Computed values

| crystal | case | theory | remark | C_Q (e²qQ/h) of ²H [MHz] | EFG asymmetry parameter η |
|---|---|---|---|---|---|
| a-InGaZnO4 | H atom (of a hydroxyl; nearest O at 0.982 and 1.81 Å; its O has Ga at 1.91 Å (which has 5 O), In at 2.27 Å (6 O), In at 2.57 Å (6 O)) at interstitial H (charge +1; as a hydroxyl; nearest metals Ga at 2.4 Å, In at 2.5 Å, In at 2.7 Å, In at 2.9 Å and In at 3.0 Å) | DFT-r2SCAN | such values missed their lab check, which had only other elements; a learned potential made the glass | 0.241 | 0.08 |